Simulation summary

1. isolated Ru adatom on Ir(111) under 3% biaxial compressive strain: r2SCAN+rVV10 d_min(adatom–Ir) at the lowest-energy adsorption site 2.48 Å, height above the topmost atom of the clean surface at the most stable adsorption site 1.99 Å, Bader charge in the ground-state adsorption site 0.37 e, magnitude of the adatom's Hirshfeld magnetic moment (spin only) at the lowest-energy site 2.38 Bohr magnetons, ΔE(hcp − fcc) -0.005 eV